According to PET-OMAD-S (machine-learned potential), NaTlCl4 (I41/a) has an elastic modulus C$_{44}$ of 1.88 GPa, a highest Γ-point phonon frequency of the simulation cell of 278.3 cm⁻¹, a Poisson's ratio (Voigt–Reuss–Hill average) of 0.399, an aggregate compressional wave velocity V$_P$ of 2.371 km s⁻¹, a transverse elastic wave velocity in the polycrystal of 0.972 km s⁻¹ and a Debye temperature derived from elastic moduli of 110.2 K.